When orthorhombic TaRuRhCo (#47) (+3% axial strain in the [010] direction) is calculated with PBEsol, the lattice constant a is 3.686 Å, the lattice constant b is 3.883 Å, the lattice constant c is 3.790 Å, the density is 13.59 g/cm³, the mean distance to the nearest neighbour is 2.643 Å and the shortest distance from Ta to its first shell of neighbours is 2.643 Å.